crystal, symmetry, system, functional, remark, result
NbO6Pb2Ru, "P4/mmm, no. 123", -, LDA, -, magnetization M 0.1 μB per atom
NiRu11, "P-6m2, no. 187", -, r²SCAN, -, D(E) averaged from about 0.4 eV below to about 0.4 eV above E_F 0.882 states/eV per atom
AsCd2I, "R-3m, no. 166", +1% (10-10) biaxial strain, PBEsol, -, cell parameter a 4.123 Å; lattice constant c 21.22 Å; ρ 6.740 g/cm3; mean nearest-neighbour distance 2.857 Å; smallest first-neighbour distance of iodine 3.188 Å; largest I–ligand distance in the first coordination shell 3.253 Å
Cu6Ir3Pt, "P-6m2, no. 187", -1.2% (0001) biaxial strain, PBEsol, -, volume per atom 13 A^3/atom
GeHfO8Si2, "P3, no. 143", -, r²SCAN, -, ρ 3.237 g/cm3; mean nearest-neighbour distance 1.650 Å; cell parameter a 5.280 Å; lattice constant c 9.247 Å; mean bond length between the Hf site and its 4 nearest neighbours 1.927 Å
GaInPSb, "Pmm2, no. 25", "(010) in-plane biaxial strain of +1.6%, no out-of-plane cell relaxation", PET-MAD-S 1.6 (machine-learned potential), -, lowest zone-center optical phonon frequency (negative if imaginary) 66.86 cm^-1
Bi7AsTe4, P3m1, on the lattice of Bi7AsSe4, PBE+D3(BJ), -, D(E) averaged from about 0.4 eV below to about 0.4 eV above E_F 0.407 states/eV per atom
BeLa2Sb2Te, "P-6m2, no. 187", -, rev-vdW-DF2, -, harmonic mean of the directional hole effective masses 0.439 m₀
AlGa2N4Y, "Pm, no. 6", -1.6% (001) biaxial strain, GLLB-SC, -, calculated energy band gap 3.3 eV
NbSe2Te2W, "P3m1, no. 156", -1.5% (0001) biaxial strain, optB88-vdW, -, volume per atom 25 A^3/atom
Co5Ge2Pd3Si2, "Pmm2, no. 25", at 4.5 GPa, CHGNet 0.3.0 (machine-learned potential), doubtful: it relaxed to a cell whose proportions differ from the given one's by over 8%, volume per atom 12 A^3/atom
S2W, -, "2D form, -1% in-plane biaxial strain", PBE, -, electron work function 5.5 eV